Crystal; Space group; Case; Method; Remark; Result
kesterite silver zinc tin sulfide; -; -; r²SCAN; -; "axial strain εa (%) at a volume strain of 1% 0.30; percent change in lattice parameter c per 1% change in volume 0.41"
lithium peroxide; P-6m2; -; r²SCAN; -; "√⟨u²⟩ per Cartesian component for Li at 0 K 0.084 Å; √⟨u²⟩ per Cartesian component for O at 0 K 0.061 Å"
ZnMo₂O₄; Fd-3m; -; r²SCAN+U and HSE06; -; εs 10.2
K₂P₂S₆; Immm; -; r²SCAN+SOC; -; "Sa (undoped, 900 K) 191 μV K⁻¹; Seebeck coefficient Sb of the undoped material at 900 K -702 μV K⁻¹; intrinsic Seebeck coefficient along the c axis at 900 K -363 μV K⁻¹"
NiTi(PO4)2; P21/m; -; r²SCAN+U and HSE06; -; highest polar longitudinal optical phonon frequency 1308 cm-1
ErRhSi; Pnma; -; r²SCAN; without LO-TO splitting; top zone-centre optical mode 337 cm-1
α-potassium octahydrotriborate; -; -; r²SCAN; -; highest polar longitudinal optical phonon frequency 2561 cm-1
Cu₂In₂O₅; Pna2₁; -; r²SCAN and HSE06; -; highest polar longitudinal optical phonon frequency 648 cm-1
RbAu(IO₃)₄; C2; -; r²SCAN; -; "NLO coefficient d_powder 8.09 pm/V; maximum SHG coefficient d for parallel pump and harmonic polarizations 11.9 pm/V; Miller coefficient 0.320 pm/V"
Sc₂GeTe₄; C2/m; p-type transport; HSE06+SOC; -; "Seebeck coefficient at 900 K and a carrier concentration of 1e+18 cm⁻³ 30 μV K⁻¹; Seebeck coefficient at 900 K and a carrier concentration of 1e+19 cm⁻³ 386 μV K⁻¹; Seebeck coefficient at 900 K and a carrier concentration of 1e+20 cm⁻³ 246 μV K⁻¹; Seebeck coefficient at 900 K and a carrier concentration of 1e+21 cm⁻³ 102 μV K⁻¹"
SrAu₄Cd₂; I4/mmm; -; PBEsol+SOC; -; "plasma frequency along the a axis 5.0 eV; c-axis plasma frequency 4.5 eV"
NaSr2PuO6; P21/c; at 300 K; r²SCAN; -; "lattice thermal conductivity 2.3 W/(m·K); isotopically pure lattice thermal conductivity 2.3 W/(m·K); lattice thermal conductivity of a polycrystal with 100 nm grains 1.8 W/(m·K); lattice thermal diffusivity (D_lat) 0.97 mm²/s; constant-volume heat capacity 2.34 MJ/(m³ K); specific-heat-weighted anharmonic phonon linewidth in percent of frequency 3.4"
CaSc2Se4; P2/m; at 300 K; r²SCAN+rVV10; -; "median phonon mean free path for heat conduction 22 nm; median group velocity of heat-carrying phonons 2.2 km/s; τ_median of heat-conducting phonons 11 ps"
yttrium tetraboride; P4/mbm; p-type transport; HSE06+SOC; -; "Seebeck coefficient at 600 K and a carrier concentration of 1e+18 cm⁻³ 3 μV K⁻¹; Seebeck coefficient at 600 K and a carrier concentration of 1e+19 cm⁻³ 3 μV K⁻¹; Seebeck coefficient at 600 K and a carrier concentration of 1e+20 cm⁻³ 4 μV K⁻¹; Seebeck coefficient at 600 K and a carrier concentration of 1e+21 cm⁻³ 7 μV K⁻¹"
La₄Cu₆MnS₁₀; P-1; T = 300 K; r²SCAN; -; "third- to second-order force ratio F3/F2 in percent at classical thermal displacements 22; 4ph percentage of the scattering rate of heat-carrying modes 18; tunnelling contribution as a percentage of thermal conductivity 36"
Mn2SiSe4; Pnma; at 300 K; r²SCAN; -; "frequency at which the normalised accumulated lattice thermal conductivity for 100 nm crystallites reaches 50% 47 cm-1; frequency at which the normalised accumulated lattice thermal conductivity for 100 nm crystallites reaches 90% 120 cm-1"